{"compound": "ordered RhSbSe0.25S0.75", "space_group": "R3, No. 146", "system": "(0001)-plane biaxial strain: -1.5%", "method": "r2SCAN meta-GGA", "calculated E_g [eV]": 1.0}
{"compound": "trirutile zinc tantalate", "system": "(100)-plane biaxial strain: +1.5%", "method": "TASK", "photon energy at which the absorption coefficient reaches 10 μm⁻¹ [eV]": 4.520, "R(589 nm) [%]": 13.80, "589 nm refractive index": 2.182, "imaginary refractive index (589 nm)": 0.000, "193 nm refractive index": 2.148, "imaginary refractive index (193 nm)": 1.593}
{"compound": "CuCrS2 (copper chromium disulfide)", "space_group": "P63/mmc, No. 194", "method": "MACE-MPA-0 (machine-learned potential)", "bulk modulus [GPa]": 76}
{"compound": "Ag2Se (silver selenide)", "space_group": "Pn-3m, No. 224", "method": "HSE06 hybrid DFT", "remark": "doubtful", "reciprocal of the direction-averaged inverse hole effective mass [m₀]": 0.879, "expt.": "Ag2Se (P212121): hole mass = 0.54 m_e"}
{"compound": "ordered Ga0.8Al0.2Sb0.4As0.6", "space_group": "Imm2, No. 44", "method": "HSE06 hybrid DFT", "calculated minimum vertical band gap [eV]": 1.035}
{"compound": "Mg3Mn3Se2Te4", "space_group": "P3m1", "method": "DFT (PBEsol)", "formation energy [eV/atom]": -0.4}
{"compound": "NiPd2Sn4", "space_group": "Cm, No. 8", "method": "r2SCAN+rVV10", "remark": "doubtful: it includes the strain energy of another functional's geometry", "formation energy [eV/atom]": -0.4}
{"compound": "SeO2 (selenium dioxide)", "space_group": "Pmc21, No. 26", "system": "(010)-plane biaxial strain: +2%", "method": "HSE06+BSE", "binding energy of the lowest zero-momentum exciton [eV]": 1.137, "E_X (lowest bright state) [eV]": 4.144, "photon energy at which the absorption coefficient reaches 10 μm⁻¹ [eV]": 3.990, "R(589 nm) [%]": 12.93, "589 nm refractive index": 2.123, "expt.": "unstrained SeO2 (P42/mbc): refractive index = 1.76 (at 589 nm)"}
{"compound": "PoBiBr", "space_group": "P3m1", "system": "+3% uniaxial strain along [11-20]", "method": "HSE06+D3", "lattice parameter a [Å]": 4.354, "c-axis length [Å]": 6.518, "crystallographic density D_x [g/cm^3]": 7.588, "average nearest-neighbor distance ⟨d_NN⟩ [Å]": 3.096, "shortest Bi nearest-neighbour distance [Å]": 3.077, "longest Bi–neighbour distance in the first coordination sphere [Å]": 3.140}
{"compound": "FePd2PtNi4", "space_group": "P2/m", "method": "MACE-MPA-0 (machine-learned potential)", "Voigt–Reuss–Hill shear modulus [GPa]": 80.77, "Young's modulus (Voigt–Reuss–Hill average) [GPa]": 213.0, "highest zone-center phonon frequency of the computed cell [cm⁻¹]": 244.4, "ΔE relative to the Pmmm configuration [meV atom⁻¹]": 6.871, "ν_H": 0.319, "aggregate compressional wave velocity V_P [km/s]": 5.207}
{"compound": "ThSnTe3", "space_group": "P21/m, No. 11", "method": "r2SCAN meta-GGA", "reciprocal of the direction-averaged inverse hole effective mass [m₀]": 0.640, "Voigt–Reuss–Hill shear modulus [GPa]": 22.49, "Young's modulus (Voigt–Reuss–Hill average) [GPa]": 54.88, "ν_H": 0.220, "aggregate compressional wave velocity V_P [km/s]": 2.990}
{"compound": "V4Mo3Ru2", "space_group": "P-3m1, No. 164", "method": "AM05", "near-Fermi-level density of states (DOS, window half-width ≈ 0.2 eV) [states/eV per atom]": 0.702}